DFT results

short-circuited Pt(111)/wurtzite Al0.67Sc0.33N(0001)/Pt(111) capacitor, 8 cation planes thick, ordered alloy with zigzag chains of the rarer cation, fcc Pt strained to fit the film, single domain, with 1 N added for each outermost cation at its top interface, polarized away from the top interface by HSE06 band edges on the r2SCAN+rVV10 line-up (remark: this method missed its lab check; an interface reacted) → φBn at the interface where P points from the electrode into the film 2.58 eV, n-type SBH (polarization into the interface) 2.46 eV, EF − EV at the interface that the polarisation points away from 1.60 eV, hole barrier Φh at the interface with positive bound polarization charge 1.72 eV